First-principles data

When the (110) surface of HfPdCu (P4/mmm) (4.7 Å film) is calculated with HSE06 hybrid DFT, the near-Fermi-level density of states (DOS, window half-width ≈ 0.2 eV) is 0.482 states/eV per atom.
We ran HSE06 hybrid DFT on the (110) surface of TiIr2In (P4/mmm) (8.4 Å film) (remark: doubtful: it includes the strain energy of another functional's geometry) and found that its specific surface energy is 2.11 J/m2.
When a neutral lead vacancy defect (Vac$_{\mathrm{Pb}}$) (site 1 of 2) in Pb$_{3}$SnS$_{4}$ (Pmn2$_{1}$) (32-atom cell) is calculated with HSE06 hybrid DFT, the computed largest eigenvalue gap in the neighborhood of the Fermi level is 0.814 eV and the computed energy gap between occupied and unoccupied states is 0.814 eV.
When a neutral gold vacancy defect (Vac$_{\mathrm{Au}}$) (site 2 of 6) in Au$_{12}$AgIn$_{3}$ (Amm2) (32-atom cell) is calculated with r2SCAN+SOC, the near-Fermi-level density of states (DOS, window half-width ≈ 0.4 eV) is 0.306 states/eV per atom.
When KNaHg2Br6 (R-3) is calculated with DFT (PBEsol), the m$_{e}$* is 0.47 m₀.
When a neutral oxygen vacancy defect (Vac$_{\mathrm{O}}$) (site 5 of 8) in ordered Hf$_{0.25}$Ti$_{0.75}$O$_{2}$ (Cm) (36-atom cell) is calculated with HSE06 hybrid DFT, the computed largest eigenvalue gap in the neighborhood of the Fermi level is 2.822 eV and the computed energy gap between occupied and unoccupied states is 0.900 eV.
When the (110) surface of MgW4Ir5 (P4/mmm) (7.9 Å film) is calculated with PET-OMAD-S (machine-learned potential), the specific surface energy is 3.16 J/m2.
We ran PET-OMat-S+D3(BJ) (machine-learned potential) on a bismuth substitutional on mercury (Bi$_{\mathrm{Hg}}$) (site 1 of 2) in BeHg$_{3}$S$_{4}$ (I$\bar{4}$2m) (1 in 24) and found that its energy of substitution is 0.28 eV.
When SnGeSi6 (P3m1) is calculated with EV93, the computed largest eigenvalue gap in the neighborhood of the Fermi level is 0.242 eV and the computed energy gap between occupied and unoccupied states is 0.242 eV.
We ran DFT-LDA on an iron substitutional on silicon (Fe$_{\mathrm{Si}}$) in high-pressure clinoenstatite (MgSiO$_{3}$) (25% Fe) and found that its total spin moment m$_{s}$ of the cell is 4 μB and its largest local magnetic moment (spin contribution) is 2.961 μB.
When rhombohedral Cl6Li2RbY (No. 148) is calculated with HISS, the computed lowest direct bandgap is 7.497 eV and the direction-averaged hole mass m$_{h}$ (harmonic mean) is 1.585 m₀.
When arsenopyrite-type IrN$_{2}$ (0 0 1) (4.6 Å film) is calculated with SCAN (remark: doubtful), the E$_{vac}$ − E$_{F}$ is 4.29 eV.
We ran DFT (PBEsol) on Ru$_{2}$Al$_{3}$ (1 0 1) (I4/mmm) (9.0 Å film) and found that its E$_{vac}$ − E$_{F}$ is 4.04 eV.
When a neutral antimony vacancy defect (Vac$_{\mathrm{Sb}}$) (next to 4 In) in ordered In$_{0.75}$Ga$_{0.25}$P$_{0.25}$Sb$_{0.75}$ (R3m) (32-atom cell, from the pure elements) is calculated with r2SCAN+SOC (remark: doubtful: it includes the strain energy of another functional's geometry), the E$_{form}$ is 2.36 eV.
When the (001) surface of FeCo5Ga6 (Immm) (6.0 Å film) is calculated with MACE-MPA-0 (machine-learned potential), the specific surface energy is 1.51 J/m2.
When PtPd5 (C2/m) is calculated with optB86b-vdW, the near-Fermi-level density of states (DOS, window half-width ≈ 0.2 eV) is 2.141 states/eV per atom.
We ran r2SCAN meta-GGA on a titanium substitutional on bismuth (Ti$_{\mathrm{Bi}}$) (site 2 of 2) in Sr$_{2}$Bi$_{2}$O$_{5}$ (Pnma) (1 in 8) and found that its total spin moment m$_{s}$ of the cell is 1 μB and its largest local magnetic moment (spin contribution) is 0.350 μB.
We ran r2SCAN+D3(BJ) on a neutral silicon vacancy defect (Vac$_{\mathrm{Si}}$) in a sheet of SiP (64-atom cell, P-rich) and found that its E$_{form}$ is 3.12 eV.
When a neutral Ga vacancy in ZrIn2Ga (P4/mmm) (32-atom cell) is calculated with HSE06 hybrid DFT, the near-Fermi-level density of states (DOS, window half-width ≈ 0.4 eV) is 0.369 states/eV per atom.
We ran HSE06 hybrid DFT on MgScIrNi (F$\bar{4}$3m) and found that its computed E$_{gap}$ is 0.00 eV.
We ran r2SCAN+D3(BJ) on Bi$_{3}$SbP$_{4}$S$_{4}$ (P1) and found that its direction-averaged hole mass m$_{h}$ (harmonic mean) is 0.358 m₀.
We ran r2SCAN meta-GGA on Ni$_{6}$Co$_{4}$CuAl (Imm2) (remark: doubtful: it includes the strain energy of another functional's geometry) and found that its heat of formation is -0.08 eV per atom.
When RhPdAs (P4/nmm) is calculated with DFT (PBEsol), the computed E$_{gap}$ is 0.00 eV.
When BaCu (11$\bar{2}$0) (R$\bar{3}$m) (4.4 Å film) is calculated with r2SCAN meta-GGA, the average distance from each atom to its closest neighbor is 2.738 angstrom, the film thickness (nucleus to nucleus) is 2.249 angstrom and the shortest interatomic distance d$_{min}$ is 2.359 angstrom.